First-principles data

The (001) surface of C54 TiSi2 (Fddd) (10.6 Å film) was studied in LDA (remark: doubtful: it includes the strain energy of another functional's geometry), where its surface energy equals 2.26 J/m2.
The (101) surface plane of CsMn2P2 (I4/mmm, #139) (10.9 Å film) was studied in LDA (remark: doubtful: it includes the strain energy of another functional's geometry), where its surface energy equals 1.22 J/m2.
The (001) surface plane of rock-salt HfC (9.2 Å film) was studied in LDA, where its surface energy equals 2.14 J/m2. In the lab, HfC (phase not stated) shows a mean surface energy of 1.825 J/m² (1773 K, multiphase equilibrium).
Within SevenNet-0 (machine-learned potential), the (111) surface plane of simple cubic Ge (6.2 Å film) is found to have a surface energy of 0.53 J/m2. In the lab, Ge (Fd-3m) shows a surface energy of 1.06 J/m² ((111) face).
The (110) surface plane of SiO2 (I-4, #82) (6.3 Å film) was studied in PBEsol (remark: doubtful: it includes the strain energy of another functional's geometry), where its surface energy equals 1.70 J/m2. Experimentally, SiO2 (amorphous) has a mean surface energy of 0.259 J/m² (296 K, surface in air, HF solution calorimetry).
The (10-10) surface plane of hcp Hf (13.9 Å film) was studied in r²SCAN (remark: doubtful: it includes the strain energy of another functional's geometry), where its surface energy equals 2.09 J/m2.
The (110) surface plane of NbP (I41md, #109) (7.1 Å film) was studied in PBE, where its surface energy equals 2.18 J/m2.
The (010) surface plane of PdAuSn8 (C222, #21) (17.4 Å film) was studied in PBEsol, where its surface energy equals 0.47 J/m2.
Within LDA, the (111) surface plane of fcc Co (10.1 Å film) (remark: doubtful: it includes the strain energy of another functional's geometry) is found to have a surface energy of 2.68 J/m2. When Co (Fm-3m) is measured, the mean surface energy is 2.282 J/m² (high temperature, near melting point).
Within MACE-MPA-0 (machine-learned potential), the (010) surface plane of In2GaSb3 (Imm2, #44) (20.7 Å film) is found to have a surface energy of 0.41 J/m2.
Within PW91, the (110) surface plane of pretulite (ScPO4) (4.7 Å film) (remark: doubtful: it includes the strain energy of another functional's geometry) is found to have a surface energy of 0.73 J/m2.
Within MACE-MPA-0 (machine-learned potential), the (010) surface plane of In4AlP3As2 (Cm, #8) (8.3 Å film) is found to have a surface energy of 0.54 J/m2.